Sc3S2 [R-3m], +2.4% uniaxial strain along [0001], other dimensions held | HISS | density of states within about 0.2 eV of the Fermi level 0.526 states/eV per atom